First-principles data

Ni15TiGe4 in P4/mmm, no. 123
functional: DFT (r2SCAN)
avg. Bader charge (Ti): 1.46 e
avg. Bader charge (Ni): -0.15 e
avg. Bader charge (Ge): 0.21 e

CdRa2PoO6 in Fm-3m, no. 225
functional: DFT (r2SCAN)
energy above hull (E_hull): 0.0 meV per atom
cohesive energy of the solid: 4.21 eV atom⁻¹
crystal density: 8.97 g/cm^3
E_form (SOC): -1.813 eV atom⁻¹

InSc4SbN2 in P-6m2, no. 187
functional: DFT (r2SCAN)
electric field gradient Vzz at In: -28.2 ×10²¹ V/m²
EFG asymmetry (In): 0.00
In quadrupolar coupling constant CQ (absolute value): 526 MHz
highest nuclear quadrupole resonance frequency of indium: 87.6 MHz
electric field gradient Vzz at Sb: -30.7 ×10²¹ V/m²
EFG asymmetry (Sb): 0.00

C8H14B2F8N2 in P2_1/c, no. 14
functional: r2SCAN+rVV10
energy above hull (E_hull): 162 meV per atom
cohesive energy of the solid: 4.66 eV atom⁻¹
crystal density: 1.64 g/cm^3